First-principles data

According to r2SCAN+rVV10, the (100) Li2BaAu3 surface (#63) has a γ_surf of 0.81 J/m².